Calculated properties

According to r2SCAN on HSE06 geometries, a Sr dopant on an Al site (Sr_Al) in wurtzite aluminium nitride (P6_3mc) (charge +1, spin 1, about Cs symmetry, nucleus: Al with 4 N at 1.85 to 1.90 Å, 1.9 Å from the atom with the most spin, mean of 4 alike) has a ²⁷Al CQ of 5.84 MHz and a site spin magnetisation (Voronoi-cell integration) of -0.006 electrons.